Q: What does r2SCAN give for Al2S3 (R-3, #148)?
A: The energy relative to the I41md structure is 20.75 meV/atom.